Calculated properties

Q: What does harmonic transition-state theory on r2SCAN+rVV10//rev-vdW-DF2 give for the surface reaction CH$_{3}$CHCH$_{2}$_ads → CH$_{2}$CHCH$_{2}$_ads + H_ads on Ir(211) with 7.3 × 10¹⁴ cm⁻² of preadsorbed CO (in-plane cell area 1.09 nm²) (remark: the same calculation in rev-vdW-DF2 missed its lab check on clean surfaces' barriers; the layer rearranges into a higher form than its reference, and a lower one may exist; the layer has a lower arrangement that the search missed; the barrier may be too high, as the path starts above the reactants' lowest state)?
A: The log10 of the rate constant of the forward reaction in s⁻¹ at 200 °C is 9.8, the log10 of the rate constant of the forward reaction in s⁻¹ at 300 °C is 10.2 and the log10 of the rate constant of the forward reaction in s⁻¹ at 400 °C is 10.6.

Q: What does HSE06 give for substitutional aluminum on the lanthanum site paired with a vacant oxygen site (Al$_\text{La}$–Va$_\text{O}$) in hexagonal La$_{2}$O$_{3}$ (P$\bar{3}$m1, #164) (charge +1, spin 1/2, on the O site with 6 La at a mean 2.73 Å, about Cs symmetry, nucleus: Al with 4 O at 1.80 to 1.81 Å, part of the defect, 6.01 Å from the atom with the most spin)?
A: The aluminum-27 nuclear quadrupole coupling eQV_zz/h is 8.25 MHz, the asymmetry parameter η is 0.07 and the site spin magnetisation (Voronoi-cell integration) is 0.005 electrons.

Q: What does ωB97M-V//ωB97X-D3(BJ) give for the gas-phase dissociation CuH(dmap)⁺ (rearranged) → CuH + dmap⁺ (rearranged) (dmap: 1-dimethylamino-2-propoxo) (remark: not checked against measurements)?
A: The fragmentation energy at 0 K is 1.79 eV.

Task: estimate the PBEsol result for Pt solute at the (11$\bar{2}$1)[1$\bar{1}$00] symmetrical tilt grain boundary in hcp Ru (0.84 nm² per solute atom) (remark: the same calculation in r2SCAN missed its lab check).
Answer: solute segregation energy to the lowest-energy site from a substitutional site in bulk Ru (negative if bound) -0.13 eV

Task: estimate the RPBE result for an ordered alloy with Ni on 1 of 16 Mo sites in Mo (Im-3m) (neutral Mo15Ni cell of symmetry Pm-3m).
Answer: average lattice constant a (per host unit cell) 3.160 Å

Task: estimate the LC-ωPBE-D3(BJ)/SMD//B3LYP-D4 result for the aqueous cleavage of the Zn-O bond of Zn(OH)(H2O)2-OZn(OH)(H2O)2 (a cluster model of an oxide of In, Ga, Zn or Sn, such as IGZO or ITO) by HO2⁻ (keeping its O-O bond) (1 M etchant, 3 more waters treated explicitly, bond from the metal to the incoming group forms first) (remark: this method missed its lab check; in ωB97M-V/SMD it lies below a neighboring minimum, so is no barrier from that side; includes the metal's uptake of water; the metal may hold too few waters; forms with a further bridge, which can be much lower, were left out).
Answer: ΔG$_{TS1}$ referenced to the separate reactants (Zn–O bond making and H transfer, T = 25 °C) -25.4 kJ mol⁻¹

Q: What does r2SCAN on HSE06 geometries give for substitutional hafnium on the aluminum site paired with substitutional magnesium on the aluminum site (Hf$_\text{Al}$–Mg$_\text{Al}$) in θ-Al$_{2}$O$_{3}$ (charge -1, spin 1/2, on the Al site with 6 O at a mean 1.93 Å and the Al site with 6 O at a mean 1.93 Å, about C1 symmetry, nucleus: Al with 6 O at 1.80 to 1.98 Å, 3.06 Å from the atom with the most spin)?
A: The aluminum-27 nuclear quadrupole coupling eQV_zz/h is -4.52 MHz and the site spin magnetisation (Voronoi-cell integration) is 0.011 electrons.

Task: estimate the B3LYP-D4/C-PCM result for the Al$_{2}$O$_{3}$ model cluster Al(OH)$_{2}$(H$_{2}$O)-OAl(OH)$_{2}$(H$_{2}$O) at the first transition state of its aluminum–oxygen bond cleavage by H$_{2}$SO$_{4}$ in aqueous medium (3 further explicit waters, etchant at 1 mol/L, its parts already together, a path on which the metal first binds the new group; at this point: Al-O forms and H transfer).
Answer: Al(central)–O(leaving) bond length 1.820 Å, abs(ν$_{imag}$) 92 cm-1, interatomic distance r(Al-O) for the developing bond 2.467 Å and angle between the incoming and leaving groups at the reaction center 82 degrees

Task: estimate the HSE06 on r2SCAN+rVV10 geometries result for a free-standing (100) slab of tetragonal (P42/nmc) HfO$_{2}$ with 8 cation layers (indexing cell 3.6 Å × 3.6 Å × 5.2 Å, O-to-NH substitution density of 1 per 37 Å² per side) (remark: not checked against measurements; it may have no barrier to the lower form; only metastable).
Answer: E$_{surf}$ (mean of both faces, relative to the crystal and free NH3 and H2O at 0 K) 1.92 J m⁻² and ΔE vs. bulk m-phase (P21/c) and free NH$_{3}$ and H$_{2}$O at 0 K 706.2 meV per cation

Q: What does HSE06 on r2SCAN geometries give for an O atom (bonded to 2 Ga and 2 Zn; 2.48 Å from the defect) at an O vacancy (charge 0; the missing O was bonded to 2 Ga and 1 Zn; nearest metals Ga at 1.2 Å, Ga at 1.7 Å, Zn at 2.7 Å, Ga at 3.1 Å and Zn at 3.3 Å) in a-GaZnO (Ga:Zn = 1:1) (remark: such values missed their lab check; a learned potential made the glass)?
A: The electric quadrupole coupling constant C_Q of the O-17 nucleus is -3.23 MHz.

Task: estimate the rev-vdW-DF2 on r2SCAN+rVV10 geometries result for one NH3 molecule in GeSe$_{2}$ in the amorphous state (remark: not checked against measurements; a learned potential made the glass; in some cells counted from a lower form of the glass).
Answer: solution energy E$_{sol}$ at the lowest-energy site (gas-phase reference, negative = bound, median over 5 simulation cells) -0.64 eV

Task: estimate the r2SCAN result for an O atom (bonded to 1 Ga and 2 Zn; to 1 In, 1 Ga and 1 Zn without the defect; 3.05 Å from the defect) at an O vacancy (charge +2; the missing O was bonded to 1 In, 1 Ga and 1 Zn; nearest metals Ga at 1.9 Å, Zn at 2.1 Å, In at 3.0 Å, In at 3.1 Å and In at 3.4 Å) in a-InGaZnO (In:Ga:Zn = 1:2:1) (remark: not checked against measurements; a learned potential made the glass; the structure isn't a minimum in HSE06; includes a lasting rearrangement of the glass; without the cell's charged background, about 0.2 eV higher per unit of positive charge; with the core hole its sign may differ).
Answer: O 1s binding energy shift without final-state effects, relative to the O average in the defect-free film -0.27 eV and initial-state contribution to the O 1s binding energy shift, referenced to the same atom with no defect present 0.05 eV

Task: estimate the r2SCAN result for magnesium-doped InAlP$_{2}$ (P-4m2) containing 3.4×10²⁰ cm⁻³ of substitutional Mg_In (3.12% of that sublattice) (ordered alloy, periodically repeated neutral dopants, lattice constants fixed at the undoped r2SCAN values, no SOC) (remark: not checked against measurements).
Answer: calculated band gap E$_{g}$ of the undoped host 1.919 eV

Task: estimate the r2SCAN result for an extra B atom in amorphous Ti42Si8N50 (in one cell, at the highest saddle of the easiest endless path, with nearby atoms N 1.39, Si 1.90, Si 2.14, Ti 2.15 Å away, without zero-point energy) (remark: not checked against measurements; the glass itself settled at a site, which makes this unsure; a cell of the glass isn't fully settled; the settled glass's own saddles weren't calculated, which makes the barrier unsure; for H in metallic glasses such barriers are mostly above the measured ones; a learned potential made the glass).
Answer: diffusion barrier 3.10 eV

Q: What does HSE06 give for a potassium interstitial defect (K$_\text{i}$) in zinc-blende GaP (F$\bar{4}$3m, #216) (using elemental reference phases for the atomic chemical potentials) (remark: a lower state may be missing; not checked against measurements)?
A: The formation energy with the Fermi level at midgap is 3.86 eV, the lowest-formation-energy charge state at midgap is 1 e and the defect formation energy at the valence band maximum (q = +1) is 2.73 eV.

Task: estimate the result of a mean-field microkinetic model on rev-vdW-DF2 (worse than guessing on published processes) for thermal ALD of MoSi2 on Mo/Si-terminated tetragonal MoSi2(110) from Mo(N(CH3)2)4, then SiH4, then H2 (doses: 10 Pa for 2 s then 100 Pa for 10 s then 100 Pa for 10 s, with 5 s purges) (remark: this model missed its lab check; growth from the precursor alone may be false; the model has no sink for the precursor's carbon, so any that stays limits growth; self-limited growth, with solid SiC favoured; the precursor alone deposits more if its residues can form a compound; growth that counts as self-limited may still rise with the dose).
Answer: net growth per cycle (GPC) of Mo at 300 °C 4.3 atoms/nm² and net growth per cycle (GPC) of Si at 300 °C 8.6 atoms/nm²

Task: estimate the ωB97X-D3(BJ) result for the transition state of the gas-phase reaction Hf(CH3O)3Cp + SiH(OSiH3)3 → HfH(CH3O)2Cp + Si(OCH3)(OSiH3)3 (singlet path, step 1 of 2; second reactant: a molecular model of a hydride; surface modeled: silica).
Answer: Hf–O distance (bond broken in the reaction) 1.99 Å, Mayer bond order of the Hf–O bond broken in the reaction 0.85, Si–H distance (bond broken in the reaction) 1.47 Å, Mayer bond order of the Si–H bond broken in the reaction 0.95, d(Hf–H) for the bond formed by the reaction 2.84 Å and Hf-H Mayer bond order (bond formed by the reaction) 0.03

Q: What does RPBE at r2SCAN's lattice give for substitutional fluorine on the oxygen site paired with a hydrogen interstitial defect (F$_\text{O}$–H$_\text{i}$) in cubic Sc$_{2}$O$_{3}$ (Ia$\bar{3}$, #206) (charge -1, C1 symmetry, local vibrational mode: the 2nd highest of 3)?
A: The harmonic wavenumber for a supercell of 80 lattice sites with single-k-point sampling is 1261 cm-1.

Task: estimate the r2SCAN ΔSCF on r2SCAN+rVV10 geometries result for an N atom (bonded to 2 H and C, and to Cu of the surface) of intact adsorbed aniline on clean Cu$_{2}$O(111) slab (0.81 nm⁻² coverage) (remark: its lab check passed, but had no case like this; another termination may be more stable; the surface is metastable, as it has a lower form; includes a rearrangement of the slab).
Answer: BE(N 1s) relative to E$_{vac}$ of the surface prior to adsorption (single-line experimental calibration) 406.16 eV

Q: What does r2SCAN give for C_Si at the coincidence-site interface between C54 TiSi$_{2}$(001) and WC-structure TaN(0001) terminated by Ta (one solute atom in 1.38 nm², cells matched 7:19 at the surfaces, in-plane twist 4.2°, TaN strains -1.2% and -1.8%, abc setting ordered shortest to longest) (remark: this method missed its lab check; an idealized interface, with no sites tried inside the TaN; the host has moments that may be an artifact; a lower, rearranged form on a fracture surface isn't counted; may depend strongly on the coverage; the conductor would break within itself first)?
A: The Rice-Wang ΔW$_{sep}$ per solute, solute retained on the cleaved TaN surface (< 0 embrittling) is -0.68 eV and the shift in the work of separation per unit interface area due to segregation, for cleavage leaving the solute on TaN is -0.08 J m⁻².

Q: What does LAK with a full core hole on r2SCAN geometries give for an O atom (neighbours Ga at 1.85 Å (which has 4 O), Ga at 1.87 Å (5 O), Zn at 2.08 Å (4 O)) in a-GaZnO (Ga:Zn = 5:1) (pristine, quenched model 2, 1 eV broadening, energies calibrated against the measured ZnO peak) (remark: not checked against measurements; a learned potential made the glass)?
A: The O K-edge absorption intensity at the top of peak 1 of 2 (as a cross section) is 1.24 Mb and the O K-edge XAS peak cross-section (peak 2 of 2) is 1.04 Mb.

Q: What does rev-vdW-DF2//r2SCAN+rVV10 give for the reaction HI(g) → I(surface) + 1/2 H2(g) on I/Rh(111) with 1.3 I atoms nm⁻² adsorbed on the originally clean surface (surface area of 0.75 nm² per cell) (remark: r2SCAN+rVV10 missed its lab check; its electronic state is in doubt; r2SCAN+rVV10's magnetism here may be an artefact)?
A: The average reaction energy from zero to this coverage is -2.26 eV.

Task: estimate the ωB97X-D3(BJ) result for the product complex of the gas-phase ligand exchange MoOF4 + Zn(C2H5)2 → MoO(C2H5)F3 + Zn(C2H5)F (singlet).
Answer: entropy with respect to the infinitely separated reactants (298 K, 1 bar) -168.5 J/(mol K), F–Zn distance for the extra bond between the two reactants 2.09 Å, F-Zn Mayer bond order (extra bond between the reactants) 0.23 and total Hirshfeld charge of the reactant 1 fragment -0.32 e

Task: estimate the binary-encounter-Bethe (BEB) theory on G0W0 levels//ωB97X-D3(BJ) result for gaseous InMe2(OH) (name: hydroxodimethylindium) (remark: not checked against measurements).
Answer: electron ionization (EI) cross-section peak energy 78 eV